Calculated properties

Task: estimate the r²SCAN result for Ta7LuO19(10-10) (P-6c2).
Answer: surface energy γ 1.21 J/m²

Task: estimate the r²SCAN result for Er4LiGe4(120) (Pnma).
Answer: surface energy γ 1.22 J/m²

Task: estimate the r²SCAN result for a (010) slab of GdBO3 (gadolinium borate) (C2/c).
Answer: surface energy γ 0.86 J/m²

Task: estimate the r2SCAN+rVV10 result for the (331) surface of CdZn3O4 (P-43m) (remark: may be polar).
Answer: surface energy γ 1.45 J/m²